First-principles data

monoclinic N24 Si17 Ti1 (Pm) | r2SCAN meta-GGA | rigidity modulus 119 GPa | Young's modulus 308 GPa
monoclinic strontium tetrafluoroberyllate (P2_1/c) | r2SCAN meta-GGA | mean atomic volume 12.3 Å^3/atom
orthorhombic Ac1 B6 C3 La2 Ni6 (Fmmm), (111) surface plane, non-spin-polarized | r2SCAN meta-GGA | work function Φ 3.03 eV
tetragonal Co4 Mn4 Rh4 Sb3 Sn1 (P4/mmm) | r2SCAN meta-GGA | ρ 9.72 g/cm3 | E_hull (compound itself excluded from the hull) 37 meV atom⁻¹ | cohesive energy of the solid 4.38 eV atom⁻¹ | DOS at EF 0.20 per eV per atom
LiSiB6 (R-3m) | r2SCAN meta-GGA | mean atomic volume 8.7 Å^3/atom
monoclinic Bi1 Hf17 O48 Sn6 (P2) | r2SCAN meta-GGA | net magnetic moment μ 0.00 Bohr magnetons per atom
KCu2O2 (I41/amd) | r2SCAN meta-GGA | max. atomic moment 0.30 Bohr magnetons | net magnetization 0.14 T | spin polarization ratio at the Fermi energy (absolute value) 100 % | energy change from FM to the most stable non-FM ordering 9 meV per magnetic atom
TiP-type zirconium monoarsenide | r2SCAN meta-GGA | rigidity modulus 71 GPa | Young's modulus 179 GPa
rhombohedral Hg1 S2 Sr1 (R-3m) | r2SCAN meta-GGA | formation energy -1.30 eV atom⁻¹
orthorhombic Ce2 O9 Sr6 (Cmcm), gap: HSE06, wavelength: 589, thickness: 500 | r²SCAN with independent particles and HSE06's gap | difference in optical absorption threshold between polarizations 0.16 eV | absorption coefficient at 589 nm 0.00 per μm | theoretical maximum solar cell efficiency for a film 500 nm thick 10.0 % | ε∞ (IPA) 3.43
monoclinic Al2 Ge1 Mg1 N4 (P2_1) | r2SCAN meta-GGA | ρ 3.89 g/cm3 | cohesive energy of the solid 5.14 eV atom⁻¹
NbV3C2 (Imma), (010) surface | r2SCAN meta-GGA | work function Φ 3.49 eV